DFT results

(11-2) monoclinic In₂Se₅ surface (No. 12), Se-terminated, with In beneath, from the bulk band edges
functional: hybrid DFT (HSE06)
VBM depth below vacuum: 5.8 eV

(100) tetragonal SrCrF₄ surface (No. 140), terminated by 2 F, with SrCr beneath, from the bulk band edges
functional: hybrid DFT (HSE06)
VBM depth below vacuum: 6.3 eV

MnCrGeO6 (P42nm), (100) surface, ending in 3 O over MnCrGe, from the bulk band edges
functional: r²SCAN+U
VBM depth below vacuum: 8.0 eV

Sr4BiPO (I4mm), (110) surface, ending in half a plane of Sr over Sr2BiPO, from the bulk band edges
functional: hybrid DFT (HSE06)
VBM depth below vacuum: 2.5 eV

(001) orthorhombic Rb₂AgNbS₄ surface (No. 70), Rb-terminated, with 2 S beneath, from the bulk band edges
functional: hybrid DFT (HSE06)
VBM depth below vacuum: 5.3 eV

(105) tetragonal Cu₂HgO₄ surface (No. 141), O-terminated, with HgO (out of HgO₃), 2 Cu (out of 3 Cu) and HgO₃ beneath, from the bulk band edges
functional: DFT (r2SCAN)
VBM depth below vacuum: 6.5 eV

(10-14) rhombohedral LiRhF₆ surface (No. 148), F-terminated, with F beneath, from the bulk band edges
functional: hybrid DFT (HSE06)
VBM depth below vacuum: 10.6 eV

(100) cubic K₂Sn₂O₃ surface, terminated by a half layer of K₄O₂, with O beneath, from the bulk band edges
functional: DFT (r2SCAN)
remark: The ionisation energy lies outside the usual range, so it may be wrong
VBM depth below vacuum: 1.3 eV